Q: What does PBEsol + non-self-consistent spin-orbit coupling on rescaled r2SCAN geometries give for a free-standing 4 nm thick (111) film of Ir (space group Fm-3m) (18 ML, T = 300 K, I ∥ [1-21]) (remark: not checked against measurements; a lower magnetic state may have been missed)?
A: The ballistic electrical conductance per unit transverse length is 83.7 G₀/nm, the area-normalized ballistic conductance is 1.63 ×10¹⁵ S/m², the bulk-normalized ballistic conductance per area is 0.847 and the electrical conductivity normalized to the bulk value for the same constant relaxation time is 0.724.

Task: estimate the scalar-relativistic r2SCAN result for an isolated neutral Cr–Nb atom pair (lowest electronic state found, head-on collision, vs. center-of-mass energy) (remark: not checked against measurements).
Answer: minimum interatomic separation R_min in a collision at 1000 eV 0.585 Å and minimum interatomic separation R_min in a collision at 3000 eV 0.4047 Å

Q: What does B3LYP-D4/C-PCM give for the second intermediate in the aqueous cleavage of the Si-N bond of Si(NHSiH3)3-NH2 (a cluster model of silicon nitride) by HF with HCl (3 further explicit waters, etchant at 1 mol/L, its parts already together, associative path; at this point: adduct)?
A: The d(Si–N) for the bond to the leaving group is 1.955 Å, the new Si–F bond length is 1.731 Å and the angle between the newly bound group and the leaving group at the reaction center is 176 deg.

Q: What does CCSD(T)//PBE0-D3(BJ) give for the gas-phase reaction InF3(NH3) → InF3 + NH3?
A: The bond dissociation enthalpy, ΔH_298 is 139.3 kJ/mol.

Task: estimate the harmonic transition-state theory on optB88-vdW//rev-vdW-DF2 result for the decomposition of chemisorbed or physisorbed Al(CH3)ClI to surface-bound Al(CH3)I and Cl on Al/Sc-terminated Al3Sc(111) (remark: the same calculation in rev-vdW-DF2 missed its lab check on barriers).
Answer: log10 of the forward rate coefficient in s⁻¹ at 200 °C 9.3, log10 of the forward rate coefficient in s⁻¹ at 300 °C 9.9, log10 of the forward rate coefficient in s⁻¹ at 400 °C 10.3, 300 °C reverse rate constant per site at unit coverages, log10(k/s⁻¹) 9.9 and reactive sticking coefficient at 300 °C (log10) 0.0

Task: estimate the r2SCAN+rVV10//rev-vdW-DF2 result for solid C2H8GeO (SMILES CO[CH2][GeH3]) (molecular crystal, space group Pna21, 8 formula units per primitive cell, hypothetical packing copied from the Si analogue) (remark: the same calculation in rev-vdW-DF2 missed its lab check on differences between like compounds).
Answer: electronic sublimation energy (no vibrational corrections) 50.4 kJ/mol and enthalpy of sublimation at 298 K, estimated as the static sublimation energy minus 2RT 45.5 kJ/mol

Task: estimate the r2SCAN+rVV10 result for a C atom (in CH3O; bonded to 3 H and O) of reacted MeOH (split into CH3O (on Mo) and H (on Mo)) on adsorbate-free Mo(110) (surface coverage 0.89 nm⁻²) (remark: other products may be lower).
Answer: bond length d(C-H) 1.09 Å, bond length d(C-O) 1.44 Å and vertical position with respect to the top non-H surface atom prior to adsorption 2.9 Å

Task: estimate the DFT-HSE06 result for a normal Si-Si bond near the interface between SiO2 and Si0.5Ge0.5(001) strained to the Si lattice constant (1.4 Å into the Si0.5Ge0.5 from interface 1, at a site bonded to 1 Ge + 1 O + 2 Si) (remark: one site in one model; one charge is only metastable; this method missed its lab check).
Answer: Fermi level position above the Si0.5Ge0.5 VBM where the stable charge state changes between +2 and 0 -1.08 eV, depth of the (+2/0) level below the Si0.5Ge0.5 conduction band minimum 1.82 eV, ε(+2/0) − E_VBM, a-SiO2 2.90 eV, (+2/0) charge transition level below the CBM of amorphous SiO2 4.57 eV, Fermi level position above the Si0.5Ge0.5 VBM where the stable charge state changes between 0 and -1 0.87 eV and depth of the (0/-1) level below the Si0.5Ge0.5 conduction band minimum -0.13 eV

Task: estimate the ωB97M-V without VV10//ωB97X-D3(BJ) result for gaseous BMe3(AsH3) (name: (arsine)trimethylboron).
Answer: permanent dipole moment 0.15 D

Q: What does DFT-r2SCAN give for an O atom (bonded to 2 Ga and 1 Zn; 3.06 Å from the defect) at interstitial H (charge +1; as a hydroxyl; nearest metals Ga at 2.3 Å, Zn at 2.4 Å, Ga at 3.3 Å, Zn at 3.3 Å and Zn at 3.4 Å) in non-crystalline In–Ga–Zn oxide with [In]:[Ga]:[Zn] = 1:3:2 (remark: not checked against measurements; a learned potential made the glass; without the cell's charged background, about 0.2 eV higher per unit of positive charge; with the core hole its sign may differ)?
A: The initial-state ΔBE(O 1s) vs. the O mean in the defect-free film is 0.76 eV and the initial-state contribution to the O 1s binding energy shift, referenced to the same atom with no defect present is 0.13 eV.

Q: What does LAK on r2SCAN geometries give for an O atom (bonded to 3 In and 1 Zn; 3.44 Å from the defect) at interstitial H (charge +1; as a hydroxyl; nearest metals Zn at 2.4 Å, Zn at 2.6 Å, Zn at 2.9 Å, In at 2.9 Å and In at 3.4 Å) in non-crystalline In–Ga–Zn oxide with [In]:[Ga]:[Zn] = 1:1:2 (remark: such values missed their lab check; a learned potential made the glass)?
A: The ¹⁷O C_Q is 1.51 MHz.

Q: What does ωB97X-D3(BJ) give for the saddle point of the gas-phase MoOCl4 + SiH3OH → MoO(OSiH3)Cl3 + HCl reaction (singlet path; second reactant: a molecular model of a lone silanol, in its smallest model; surface modeled: silica)?
A: The distance between the Mo and Cl atoms of the bond being broken is 2.75 Å, the Mayer bond index of the breaking Mo···Cl bond is 0.52, the distance between the H and O atoms of the bond being broken is 1.23 Å, the Mayer bond index of the breaking H···O bond is 0.37, the d(Mo–O) of the forming bond is 2.03 Å and the Mayer bond order of the incipient Mo···O bond is 0.59.

Task: estimate the DFT-r2SCAN result for an In atom (bonded to 4 O; to 5 O without the defect; 3.07 Å from the defect) at an O vacancy (charge +2; the missing O was bonded to 1 In and 2 Zn; nearest metals Zn at 2.6 Å, Zn at 2.7 Å, In at 3.1 Å, Zn at 3.5 Å and Ga at 3.6 Å) in amorphous InGaZnO4 cooled from the melt at 270 K/ps (remark: such values missed their lab check, which had only other elements; a learned potential made the glass; includes a lasting rearrangement of the glass).
Answer: QCC C_Q for In-115 -298 MHz and asymmetry η_Q of the quadrupole coupling tensor 0.61

Q: What does LAK on r2SCAN geometries give for an H on metal at an O vacancy holding one H (charge +1) in amorphous indium zinc oxide with an atomic In:Zn ratio of 1:2 (remark: such values missed their lab check, which had only other elements; a learned potential made the glass; some sites include a lasting rearrangement of the glass)?
A: The site-averaged ²H NMR quadrupolar coupling magnitude C_Q (6 sites) is 0.044 MHz, the ²H quadrupole coupling e²qQ/h (C_Q), smallest magnitude among 6 sites is 0.029 MHz, the largest ²H NMR quadrupolar coupling magnitude C_Q in a set of 6 sites is 0.056 MHz and the 1σ spread in the magnitude of C_Q(²H) across 6 sites is 0.010 MHz.

Task: estimate the rev-vdW-DF2 result for an ordered monolayer of the alkene C12H7F17 (Ge-H* + R-CH=CH2 → Ge-CH2CH2R*, R = 1H,1H,2H,2H-perfluorodecyl) on (2×1)-reconstructed Ge(100) surface with each dimer atom capped by a single H (3.13 molecules per square nanometre, with 2 in the computational cell) (remark: not checked against measurements).
Answer: reaction energy per molecule relative to the uncoated surface and gas-phase molecules (negative = favorable) -1.97 eV and monolayer formation energy per unit area from the uncoated surface and the gas (negative if favourable) -6.2 eV/nm²

Task: estimate the TASK result for O vacancy with 2 added H atoms near the amorphous HfO2/amorphous InGa3Zn2O8 interface (a-HfO2 side of interface 1, d = 2.0 Å) (remark: one site in one model; one charge is only metastable; the same calculation in HSE06 missed its lab check).
Answer: ε(+2/0) − E_VBM, a-InGa3Zn2O8 3.04 eV